DFT results

PBEsol ΔSCF on r2SCAN+rVV10 geometries run on Mo(110), with half a layer of O in threefold hollows (2×1), surface Mo atom (bonded to O and 10 Mo, and to Cl of the adsorbate; 1.1 Å below the adsorbate-free surface's top heavy atom; one of 4 alike) beside reacted MoOCl4 (split into Cl3MoO (on Mo and O) and Cl (on Mo)), coverage 0.89 per nm² (remark: its lab check passed, but had no case like this; other products may be lower) finished: Mo 3d5/2 BE (vs. EF, one-point calibration to experiment) = 228.01 eV, Mo 3d5/2 CLS relative to the substrate component = 0.12 eV